First-principles data

Within r2SCAN+U, CuMg2F6 (Cmce) is found to have a site moments (Cu) of 0.80 μB. Within r2SCAN meta-GGA, Zr3MnFe8 (R3m) is found to have a site moments (Mn) of 3.71 μB. Within r2SCAN meta-GGA, CoNi4 (R-3m) is found to have a site moments (Co) of 1.99 μB. Fe1 Ni14 Si1 (P4/mmm) was studied in r2SCAN meta-GGA, where its site moments (Fe) equals 3.12 μB. C1 Cs1 Np1 O5 (P63/mmc) was studied in r2SCAN+U, where its site moments (Np) equals 1.56 μB. Co8 Fe1 Y3 (R-3m) was studied in r2SCAN meta-GGA, where its site moments (Fe) equals 2.69 μB. Ni12 Sc1 Sn3 (P4/mmm) was studied in r2SCAN meta-GGA, where its site moments (Sc) equals -0.06 μB. Within r2SCAN meta-GGA, VFe2Ni (P4/mmm) is found to have a site moments (V) of -1.70 μB, a site moments (Fe) of 2.45 μB and a site moments (Ni) of 0.13 μB. Fe3 Ir4 W1 (C2/m) was studied in r2SCAN meta-GGA, where its site moments (W) equals -0.26 μB. Am2Zr2O7 pyrochlore was studied in r2SCAN meta-GGA, where its site moments (Am) equals 5.42 μB. Within r2SCAN+U, KMnGa2(PO4)3·2H2O (C2/c) is found to have a site moments (Mn) of 4.18 μB. Ca1 Li1 Np2 O8 (C2/m) was studied in r2SCAN meta-GGA, where its site moments (Np) equals 0.46 μB. Co3 Ir12 Mn1 (P4/mmm) was studied in r2SCAN meta-GGA, where its site moments (Mn) equals 3.43 μB. Rb4KF6 (R-3c) was studied in r2SCAN meta-GGA, where its site moments (F) equals 0.17 μB. Within r2SCAN+U, Am1 Bi1 Fe1 Mn1 O6 (P21) is found to have a site moments (Mn) of 2.74 μB, a site moments (Fe) of 3.33 μB and a site moments (Am) of -5.41 μB. Within r2SCAN+U, In2V2O7 (Fd-3m) is found to have a site moments (V) of 0.82 μB. Co1 Cr1 Mg14 O16 (P4/mmm) was studied in r2SCAN+U, where its site moments (Co) equals 2.20 μB and its site moments (Cr) equals 2.84 μB. Within r2SCAN+rVV10, Ba3 Bi3 Ti1 (Cmce) is found to have a site moments (Ti) of 0.97 μB. Within r2SCAN+U, Cl5 K1 Li1 Pu1 (C2/c) is found to have a site moments (Pu) of 4.72 μB. Within r2SCAN meta-GGA, HfTiAu4 (P4/mmm) is found to have a site moments (Hf) of -0.07 μB and a site moments (Ti) of 0.66 μB. Within r2SCAN meta-GGA, Co1 Fe2 (Cmcm) is found to have a site moments (Co) of 1.94 μB. Ce1 Cr2 O6 V1 (R3) was studied in r2SCAN+U, where its site moments (Ce) equals 0.91 μB and its site moments (V) equals 1.59 μB. Within r2SCAN meta-GGA, Co4 Ni4 Rh1 (I4/mmm) is found to have a site moments (Co) of 2.04 μB, a site moments (Ni) of 0.78 μB and a site moments (Rh) of 0.87 μB. Within r2SCAN+rVV10, Cs3 Pa1 Se3 (C2/m) is found to have a site moments (Pa) of 0.55 μB. Cr1 Ni2 O24 P6 V3 (P1) was studied in r2SCAN+U, where its site moments (Cr) equals 2.38 μB. Ca3 N6 Np1 Pu2 (C2/m) was studied in r2SCAN meta-GGA, where its site moments (Np) equals 2.23 μB and its site moments (Pu) equals 3.91 μB. Mn1 S6 Ti1 Zr2 (R3) was studied in r2SCAN meta-GGA, where its site moments (Mn) equals 4.17 μB and its site moments (Ti) equals -0.85 μB. Hf2 Y1 Zn9 (R-3m) was studied in r2SCAN meta-GGA, where its site moments (Y) equals 0.08 μB and its site moments (Hf) equals 0.44 μB. Mn1 Ni4 Zn1 (P-1) was studied in r2SCAN meta-GGA, where its site moments (Mn) equals 3.52 μB and its site moments (Zn) equals -0.03 μB. Ba2 Cl6 Cu1 (P21/c) was studied in r2SCAN+U+rVV10, where its site moments (Cu) equals 0.60 μB. Within r2SCAN+U, Co2 O7 Pd2 (Fd-3m) is found to have a site moments (Co) of 2.36 μB and a site moments (Pd) of -0.04 μB. Within r2SCAN meta-GGA, Ag2 Ce1 Cs1 F8 (I422) is found to have a site moments (Ag) of 0.32 μB and a site moments (F) of 0.04 μB.